threefold-coordinated N with a dangling bond (bonded to three Ga) near the Al2O3/GaN(0001) interface, 1.0 Å into the GaN from interface 2, the N face, (000-1), of GaN against Al2O3, total charge +1, reaction: among the atoms of N-H + H on an anion, a step that breaks N-H, O-H, Al-O, Al-O and Al-O and forms N-H, O-Al and O-H by HISS (remark: one path at one site in one model; not checked against measurements) => final-state energy relative to the isolated neutral dangling bond, gas-phase H2 and a hole at the GaN VBM -4.64 eV